{"compound": "ZnHgSe₂", "space_group": "#122", "system": "Ga_Zn center, 1 in 8", "method": "GGA-PBEsol", "substitution energy [eV]": 0.6}
{"compound": "Al₉Pd₁₃", "space_group": "#164", "system": "Co_Pd center (site 1 of 4), 1 in 26", "method": "PET-OMat-S (machine-learned potential)", "substitution energy [eV]": 1.2}
{"compound": "LiZn2GaS4", "space_group": "I-42m", "system": "Cd substituting for Zn, 1 in 8", "method": "GGA-PBEsol", "substitution energy [eV]": 0.4}
{"compound": "Zn₅STe₄", "space_group": "#8", "system": "I_Te center (site 2 of 2), 1 in 12", "method": "WC", "remark": "doubtful: it includes the strain energy of another functional's geometry", "substitution energy [eV]": 0.9}
{"compound": "SnAuSbTe₃", "space_group": "#11", "system": "Br_Te center (next to 3 Au, 1 Sb and 2 Sn), 1 in 12", "method": "MACE-MPA-0 (machine-learned potential)", "substitution energy [eV]": -0.9}
{"compound": "AlB₃P₄", "space_group": "#160", "system": "S_P center (site 3 of 4), 1 in 16", "method": "HSE", "substitution energy [eV]": -0.3}
{"compound": "Ag₂Pd₄La", "space_group": "#139", "system": "Cu_Ag center, 1 in 8", "method": "r²SCAN", "substitution energy [eV]": 0.1}
{"compound": "Ga₂Ag₂STe₃", "space_group": "#5", "system": "Sb_Te center (site 1 of 2), 1 in 12", "method": "PBEsol+D3(BJ)", "remark": "doubtful: it includes the strain energy of another functional's geometry", "substitution energy [eV]": 1.0}